Calculated properties

DFT (r2SCAN) predicts that ScHfRh2 intermetallic (Fm-3m) has a formation energy per atom of -1.0 eV atom⁻¹.

DFT (r2SCAN) predicts that the samarium niobium nitride SmNbN2 (Pnma) has an average volume per atom of 13 Å^3/atom.

DFT (r2SCAN) predicts that ScZr2N3 (P63mc) has an average volume per atom of 12 Å^3/atom.

r2SCAN+rVV10 gives the strontium zinc arsenide SrZn2As2 (P-3m1) a shear modulus of 39 GPa and a Young modulus of 97 GPa.

DFT (r2SCAN) gives Sr8O7(O2) (Immm) (non-spin-polarized) a density of 4.86 g/cm3 and a cohesive energy per atom of 5.12 eV atom⁻¹.

DFT (r2SCAN) gives the (102) Sr3In2(PO4)4 surface (P2_1/c) a surface energy per unit area of 0.9 J/m².

the study of doping limits (r2SCAN, against HSE06's band edges) gives Ga7BN8 (Cm) an upper limit of the Fermi level under n-type doping, measured down from the CBM of 0.53 eV.

r2SCAN+rVV10 predicts that AgCdGaTe3 (Cm) has a density of 5.87 g/cm3, a formation energy with respect to competing phases of 21 meV per atom and a cohesive energy per atom of 2.84 eV atom⁻¹.